Formula; Space group; Theory; Result
LiSc(CN₂)₂; Pbcn, No. 60; r2SCAN; "nearest-neighbour C–N distance 1.21 Å; nearest-neighbour Sc–N distance 2.17 Å; nearest-neighbour Li–N distance 2.21 Å"
Ta₂Ni₉Ge; P4/mmm, No. 123; r2SCAN; "nearest-neighbour Ta–Ni distance 2.52 Å; nearest-neighbour Ni–Ge distance 2.53 Å; distance between nearest nickel atoms 2.53 Å"